Calculations on an O atom (in C5CrO5; bonded to C; one of 3 alike) of reacted Cr(CO)6 (split into C5CrO5 (on Ru) and CO (on Ru)) on Ru(0001)-(2×2) with 0.25 ML of O in hcp sites (θ = 0.99 nm⁻²) with r2SCAN+rVV10 (remark: other products may be lower) yield an O–C bond length of 1.14 Å and a perpendicular height above the outermost heavy atom of the adsorbate-free substrate of 2.9 Å.